First-principles data

## orthorhombic rhenium iron germanide (ReFe3Ge8) (C222)
DFT-LDA results
volume: 14.0 Å3/atom

## trigonal CV2 (P-3m1)
DFT (PBEsol) results
lattice parameter a: 2.860 Å
c-axis lattice parameter: 4.479 Å
calculated density: 5.963 g/cm³
mean NN distance: 2.004 Å
minimum first-shell distance around C: 2.004 Å
longest C–neighbour distance in the first coordination sphere: 2.004 Å
observed: a = 2.9, c = 4.587 Å (Mo2C type), density = 5.75 g/cm³ (Mo2C type, x-ray)

## tetragonal strontium iridium nickel oxide (Sr2IrNiO6) (I4/m)
optB88-vdW results
remark: doubtful
DOS near E_F (about ±0.2 eV): 0.483 states/eV per atom
spin polarization near the Fermi level: 7.37 %

## FeSi-type chromium monosilicide, under uniaxial strain of +1.5% in the [111] direction, other dimensions fixed
DFT (PBEsol) results
calculated VBM–CBM gap: 0.00 eV
observed: unstrained CrSi (P213): band gap = 0 eV (metallic, no gap)

## PbCdSeTe (R3m)
PET-OMat-S (machine-learned potential) results
elastic modulus C44: 15.43 GPa
polycrystalline Poisson's ratio ν (Hill average): 0.346
speed of sound (longitudinal, polycrystalline): 2.980 km s⁻¹
transverse sound velocity v_t of the polycrystalline aggregate: 1.446 km s⁻¹
θ_D from elastic constants: 156.9 K

## NaAg3Li4S4 (P-43m)
r2SCAN meta-GGA results
remark: doubtful: it includes the strain energy of another functional's geometry
ΔH_f: -0.92 eV per atom

## orthorhombic titanium molybdenum vanadium silicide (Ti2MoVSi4) (Pmm2), under biaxial strain of +1.5% in the (010) plane
PET-OMAD-S (machine-learned potential) results
volume: 14.3 Å3/atom

## rhombohedral BaCdC2O6 (R-3m)
DFT (PBEsol) results
elastic modulus C13: 48.34 GPa
elastic modulus C33: 87.44 GPa
elastic modulus C44: 12.29 GPa
polycrystalline Poisson's ratio ν (Hill average): 0.363
speed of sound (longitudinal, polycrystalline): 4.765 km s⁻¹
transverse sound velocity v_t of the polycrystalline aggregate: 2.212 km s⁻¹

## trigonal Sn3S4Se2 (P-3m1)
r2SCAN meta-GGA results
remark: doubtful: it includes the strain energy of another functional's geometry
ΔH_f: -0.45 eV per atom

## trigonal CoMg2 intermetallic (P-3m1)
DFT-LDA results
magnetic moment per atom: 0.39 μ_B/atom

## tetragonal vanadium chromium boride (V2CrB2) (P4/mbm)
DFT (PBE) results
lattice parameter a: 5.640 Å
c-axis lattice parameter: 3.003 Å

## tetragonal rubidium lead iodide (RbPb2I5) (I4/mcm), under biaxial strain of +2.25% in the (110) plane
HSE06 hybrid DFT results
calculated VBM–CBM gap: 2.71 eV

## ZrPtS2Se2, two-dimensional (2D) nanosheet, biaxially strained in plane by -0.75%
GFN1-xTB (tight binding) results
remark: doubtful: the cells may differ in a second way, such as a distortion that only some of them made, so their differences needn't come from the stated change; without LO-TO splitting
ω_max(Γ): 357 cm^-1

## orthorhombic carbon diselenide (Ima2)
DFT (PBEsol) results
calculated density: 3.991 g/cm³
mean NN distance: 1.988 Å
lattice parameter a: 10.63 Å
length of lattice vector b: 9.787 Å
c-axis lattice parameter: 5.438 Å
mean bond length between the Se site and its 2 nearest neighbours: 2.003 Å

## kutnohorite CaMnC2O6, in the CaMgC2O6 lattice
DFT (PBEsol) results
remark: doubtful
hole effective mass m_h* harmonically averaged over directions: 3.176 mₑ

## tetragonal Co4Al3Fe intermetallic (P4/mmm), +3% equibiaxial strain in (100), other strain components zero
DFT (PBE) results
DOS near E_F (about ±0.2 eV): 0.402 states/eV per atom
spin polarization near the Fermi level: 41.20 %
max. atomic spin moment m_s: 2.826 μB
E_strain: 23.48 meV per atom
avg. in-plane stress (+ = tension): 10.37 GPa

## rhombohedral scandium ruthenium aluminum oxide (ScRuAl2O6) (R3)
DFT (PBEsol) results
magnetic moment per atom: 0.10 μ_B/atom

## cubic SiSn (Pm-3m)
DFT (PBE) results
remark: doubtful
DOS near E_F (about ±0.2 eV): 0.533 states/eV per atom

## NbWTe4, sheet
DFT-LDA results
work function Φ: 5.23 eV

## moncheite (platinum ditelluride), +2% [0001] uniaxial strain
DFT-LDA results
DOS near E_F (about ±0.2 eV): 0.429 states/eV per atom
average Fermi velocity: 5.477 10⁵ m/s

## orthorhombic Li3SbAs2Cl2 (Fmm2), 3 GPa
revPBE results
DOS near E_F (about ±0.2 eV): 0.147 states/eV per atom

## Ge3Si3N8 (C2), -1.5% uniaxial strain along [001]
DFT (PBEsol) results
longest N–neighbour distance in the first coordination sphere: 1.871 Å
average transverse strain: 0.528 %

## trigonal vanadium(IV) selenide (P-3m1)
PBE+D3(BJ) results
remark: not the ground state
volume: 18.8 Å3/atom

## Pb3SeO6 (Cmcm), at 6 GPa
r2SCAN+rVV10 results
electron effective mass: 0.44 mₑ